Q: What does GGA-PBE give for a neutral S interstitial in Pt2SSe3 [P-3m1] (36-atom cell, from the pure elements) (remark: doubtful: it includes the strain energy of another functional's geometry)?
A: The ΔEf is 2.4 eV.

Task: estimate the SevenNet-l3i5 (machine-learned potential) result for a neutral B interstitial in GaAl4 [P-1] (35-atom cell, Al-rich).
Answer: ΔEf 0.7 eV